Calculated properties

F₆TiY in Fm3̄m, +0.5% equibiaxial strain in (110)
functional: PET-OMat-S (machine-learned potential)
strain energy per atom: 0.362 meV/atom
average in-plane stress (tensile positive): 0.640 GPa

CsLaSTe in R3m, -3.6% biaxial strain in the (0001) plane, other dimensions held
functional: N12
strain energy per atom: 25.09 meV/atom
average in-plane stress (tensile positive): -3.054 GPa

Al₂Co₃ in P4/mmm, +0.5% equibiaxial strain in (001)
functional: GGA-PBEsol
strain energy per atom: 0.492 meV/atom
average in-plane stress (tensile positive): 0.958 GPa

C₅H₈F₄N₂O in C2/c, -0.75% equibiaxial strain in (001)
functional: rVV10
strain energy per atom: 0.074 meV/atom
average in-plane stress (tensile positive): -0.168 GPa

C₁₆H₄Cl₄N₄ in P1̄, (010) plane strained biaxially by +1%, remaining dimensions unchanged
functional: rVV10
strain energy per atom: 0.266 meV/atom
average in-plane stress (tensile positive): 0.330 GPa

IS₄Ti₂Y in P4/mmm, -1% equibiaxial strain in (001)
functional: PET-OMAD-S (machine-learned potential)
strain energy per atom: 3.255 meV/atom
average in-plane stress (tensile positive): -2.167 GPa

WMoO6 in R3m, -1.5% biaxial strain in the (0001) plane, other dimensions held
functional: r²SCAN
strain energy per atom: 7.637 meV/atom
average in-plane stress (tensile positive): -5.603 GPa

AgCuPS₄ in I4̄, +0.75% equibiaxial strain in (001)
functional: GGA-PBEsol
strain energy per atom: 0.183 meV/atom
average in-plane stress (tensile positive): 0.277 GPa

Ag₇F₃₁Zr₆ in R3̄, under uniaxial strain of -1% in the [112̄0] direction
functional: PET-OMat-S (machine-learned potential)
strain energy per atom: 0.309 meV/atom
uniaxial stress σ (positive in tension): -0.757 GPa

C8H7BrO2 in P-1, -1% biaxial strain in the (001) plane
functional: r2SCAN+D3(BJ)
strain energy per atom: 0.122 meV/atom
average in-plane stress (tensile positive): -0.218 GPa

Cu₂HgS₂SeSiTe in P1, -4.5% equibiaxial strain in (001)
functional: PET-OMAD-S (machine-learned potential)
strain energy per atom: 19.77 meV/atom
average in-plane stress (tensile positive): -3.394 GPa

Ba₅In in P4/mmm, +2% uniaxial deformation along [100], cell otherwise fixed
functional: PET-OMat-S (machine-learned potential)
strain energy per atom: 1.411 meV/atom
uniaxial stress σ (positive in tension): 0.397 GPa

orthorhombic perovskite CaO₃Zr, under uniaxial strain of +0.8% in the [010] direction
functional: PET-OMAD-S (machine-learned potential)
strain energy per atom: 0.593 meV/atom
uniaxial stress σ (positive in tension): 1.861 GPa

Pd2Pt4Ge3 in Amm2, +1% uniaxial strain along [010]
functional: PET-OMat-S (machine-learned potential)
strain energy per atom: 0.473 meV/atom
uniaxial stress σ (positive in tension): 0.932 GPa

BaGe7P12 in R-3, -1% biaxial strain in the (0001) plane
functional: MACE-MPA-0 (machine-learned potential)
strain energy per atom: 1.559 meV/atom
average in-plane stress (tensile positive): -1.181 GPa

W5Co in Cmmm, -2.25% uniaxial strain along [100], other dimensions held
functional: HSE
remark: doubtful
strain energy per atom: 13.13 meV/atom
uniaxial stress σ (positive in tension): -12.41 GPa